Calculations on orthorhombic TaZrP (Pnma, no. 62) with DFT (r2SCAN) yield a minimum Ta–P interatomic distance of 2.54 angstrom and a minimum Zr–P interatomic distance of 2.71 angstrom. With DFT (r2SCAN), we obtain for Ca3Cu2Zn2Sb4 (P-3m1) a minimum Cu–Sb interatomic distance of 2.56 angstrom, a minimum Zn–Sb interatomic distance of 2.68 angstrom and a minimum Ca–Sb interatomic distance of 3.21 angstrom. Calculations on hexagonal Bi2GaY6 (P-62m, no. 189) with r²SCAN+rVV10 yield a minimum Y–Ga interatomic distance of 2.95 angstrom and a minimum Y–Bi interatomic distance of 3.20 angstrom. Calculations on tetragonal HgCu2Ra2Tl2O8 (I4mm, no. 107) with DFT (r2SCAN) yield a minimum Cu–O interatomic distance of 1.95 angstrom, a minimum Tl–O interatomic distance of 1.98 angstrom, a minimum Hg–O interatomic distance of 2.07 angstrom and a minimum Ra–O interatomic distance of 2.68 angstrom. Calculations on tetragonal GaRuMg (I4mm, no. 107) with DFT (r2SCAN) yield a minimum Ru–Ga interatomic distance of 2.53 angstrom and a minimum Mg–Ga interatomic distance of 2.72 angstrom. With DFT (r2SCAN), we obtain for monoclinic IrFe3 (P2/m, no. 10) a d_NN(Fe–Fe) of 2.48 angstrom and a minimum Fe–Ir interatomic distance of 2.53 angstrom. Calculations on orthorhombic YLa2Te4 (Imma, no. 74) with r²SCAN+rVV10 yield a minimum Y–Te interatomic distance of 3.06 angstrom and a minimum La–Te interatomic distance of 3.18 angstrom. With DFT (r2SCAN), we obtain for cubic GaMgSr2 (Fm-3m, no. 225) a minimum Sr–Ga interatomic distance of 3.47 angstrom and a minimum Sr–Mg interatomic distance of 3.47 angstrom. With DFT (r2SCAN), we obtain for KB3SeO7 (P21/c) a minimum B–O interatomic distance of 1.35 angstrom, a minimum Se–O interatomic distance of 1.63 angstrom and a minimum K–O interatomic distance of 2.67 angstrom. With DFT (r2SCAN), we obtain for hexagonal Ru3Sc3As2P (P-62m, no. 189) a minimum Ru–P interatomic distance of 2.41 angstrom, a minimum Ru–As interatomic distance of 2.61 angstrom and a minimum Sc–P interatomic distance of 2.69 angstrom. Calculations on monoclinic La4SbPTe2 (P2/m, no. 10) with r²SCAN+rVV10 yield a minimum La–P interatomic distance of 3.03 angstrom, a minimum La–Sb interatomic distance of 3.16 angstrom and a minimum La–Te interatomic distance of 3.22 angstrom. With DFT (r2SCAN), we obtain for Ta2VRu (P4/mmm) a minimum Ta–Ru interatomic distance of 2.72 angstrom and a minimum Ta–V interatomic distance of 2.72 angstrom. With DFT (r2SCAN), we obtain for monoclinic Au5Ag6Mg (C2/m, no. 12) a d_NN(Au–Au) of 2.82 angstrom, a minimum Mg–Au interatomic distance of 2.84 angstrom, a d_NN(Ag–Ag) of 2.88 angstrom and a minimum Ag–Au interatomic distance of 2.90 angstrom. Calculations on trigonal ordered W0.75Mo0.25TeSe (P3m1, no. 156) with r²SCAN+rVV10 yield a minimum Mo–Se interatomic distance of 2.55 angstrom, a minimum W–Se interatomic distance of 2.56 angstrom and a minimum W–Te interatomic distance of 2.70 angstrom. With r²SCAN+rVV10, we obtain for monoclinic U2LaNa3Te6 (C2/m, no. 12) a minimum U–Te interatomic distance of 3.18 angstrom, a minimum La–Te interatomic distance of 3.22 angstrom and a minimum Na–Te interatomic distance of 3.22 angstrom. Calculations on rhombohedral TiSc3Na3Te8 (R-3m, no. 166) with r²SCAN+rVV10 yield a minimum Ti–Te interatomic distance of 2.84 angstrom, a minimum Sc–Te interatomic distance of 2.92 angstrom and a minimum Na–Te interatomic distance of 3.15 angstrom. Calculations on La12Fe3In2 (I4/mmm) with DFT (r2SCAN) yield a d_NN(Fe–Fe) of 2.43 angstrom, a minimum La–Fe interatomic distance of 3.00 angstrom and a minimum La–In interatomic distance of 3.32 angstrom. With r²SCAN+rVV10, we obtain for Bi2SbAs3 (Pmmn) a minimum Sb–As interatomic distance of 2.73 angstrom and a minimum Bi–As interatomic distance of 2.87 angstrom. With DFT (r2SCAN), we obtain for LaY2Cu (P4mm) a minimum Y–Cu interatomic distance of 2.95 angstrom, a minimum La–Cu interatomic distance of 3.21 angstrom and a d_NN(Y–Y) of 3.58 angstrom. With DFT (r2SCAN), we obtain for tetragonal RuMn3Ti4 (P4/mmm, no. 123) a minimum Ti–Mn interatomic distance of 2.58 angstrom and a minimum Ti–Ru interatomic distance of 2.64 angstrom. With r²SCAN+U, we obtain for cubic MnBiBa2O6 (Fm-3m, no. 225) a minimum Mn–O interatomic distance of 1.97 angstrom, a minimum Bi–O interatomic distance of 2.15 angstrom and a minimum Ba–O interatomic distance of 2.92 angstrom. Calculations on orthorhombic Nb3Ti2B6 (Cmmm, no. 65) with DFT (r2SCAN) yield a d_NN(B–B) of 1.81 angstrom, a minimum Ti–B interatomic distance of 2.33 angstrom and a minimum Nb–B interatomic distance of 2.39 angstrom. Calculations on rhombohedral WSm6O12 (R-3, no. 148) with DFT (r2SCAN) yield a minimum W–O interatomic distance of 1.94 angstrom and a minimum Sm–O interatomic distance of 2.25 angstrom. With r²SCAN+rVV10, we obtain for C6H6N4O4 (Cc) a minimum H–N interatomic distance of 1.01 angstrom, a minimum C–H interatomic distance of 1.08 angstrom, a minimum O–N interatomic distance of 1.24 angstrom and a minimum C–N interatomic distance of 1.33 angstrom. With DFT (r2SCAN), we obtain for triclinic Zn7Sr2F18 (P-1, no. 2) a minimum Zn–F interatomic distance of 1.94 angstrom and a minimum Sr–F interatomic distance of 2.56 angstrom. With r²SCAN+rVV10, we obtain for triclinic C20H18Br2O4 (P-1, no. 2) a minimum C–H interatomic distance of 1.08 angstrom, a minimum C–O interatomic distance of 1.22 angstrom, a d_NN(C–C) of 1.36 angstrom and a minimum C–Br interatomic distance of 2.00 angstrom. With r²SCAN+U, we obtain for orthorhombic RuPuCsO6 (Imma, no. 74) a minimum Ru–O interatomic distance of 1.87 angstrom, a minimum Pu–O interatomic distance of 2.04 angstrom and a minimum Cs–O interatomic distance of 3.29 angstrom. Calculations on C14H14Cl2FeN3O3 (P-1) with r²SCAN+rVV10 yield a minimum H–O interatomic distance of 0.98 angstrom, a minimum H–C interatomic distance of 1.08 angstrom, a minimum C–O interatomic distance of 1.22 angstrom, a minimum N–C interatomic distance of 1.33 angstrom, a minimum N–Fe interatomic distance of 2.09 angstrom and a minimum Fe–Cl interatomic distance of 2.26 angstrom. With r²SCAN+rVV10, we obtain for monoclinic Pu2BaLiBr8 (P2/m, no. 10) a minimum Li–Br interatomic distance of 2.74 angstrom, a minimum Pu–Br interatomic distance of 2.91 angstrom and a minimum Ba–Br interatomic distance of 3.17 angstrom. With DFT (r2SCAN), we obtain for Sc3PtAl3Ge2 (P-62m) a minimum Pt–Al interatomic distance of 2.58 angstrom, a minimum Al–Ge interatomic distance of 2.60 angstrom and a minimum Sc–Pt interatomic distance of 2.78 angstrom. Calculations on CsCeCu2As2 (P-3m1) with DFT (r2SCAN) yield a minimum Cu–As interatomic distance of 2.44 angstrom, a minimum Ce–As interatomic distance of 3.10 angstrom and a minimum Cs–Cu interatomic distance of 3.76 angstrom. With DFT (r2SCAN), we obtain for AcPdPtO6 (P-31c) a minimum Pt–O interatomic distance of 1.98 angstrom, a minimum Pd–O interatomic distance of 1.99 angstrom and a minimum Ac–O interatomic distance of 2.50 angstrom.